DFT results

| Compound | Case | Functional | Remark | Standard Gibbs energy change at 25 °C [kJ/mol] |
|---|---|---|---|---|
| aqueous conversion of [Cu(C2H5O7P2)(H2O)4]⁻ (distorted square pyramidal, doublet, ligand bound by 1 phosphoryl O, protonated at alcohol O and phosphoryl O) to [Cu(C2H5O7P2)(H2O)2]⁻ (seesaw, doublet, ligand bound by 2 phosphoryl O, protonated at alcohol O and phosphoryl O) | balanced by liquid water; ligand, in any protonation state: 1-hydroxyethane-1,1-diphosphonate | PBE0-D3(BJ)/SMD//B3LYP-D4 with no outer waters | not checked against measurements | -7.7 |